Computed values

According to r2SCAN, Sb(i) diffusion in bixbyite In2O3 (5+ charge state) (remark: In r2SCAN a form with the displaced host atom further from the guest, or the host further rearranged, lies up to 1.4 eV below the lowest compact form; this method missed its lab check) has a migration energy barrier for 3D percolation of 1.81 eV.